First-principles data

r²SCAN run on NaBrF6 (R-3) finished: field gradient Vzz (Na) = -0.20 ×10²¹ V/m², field gradient's asymmetry (Na) = 0.00, quadrupole coupling size (Na) = 0.504 MHz, highest NQR line (Na) = 0.252 MHz, field gradient Vzz (Br) = -0.24 ×10²¹ V/m², field gradient's asymmetry (Br) = 0.00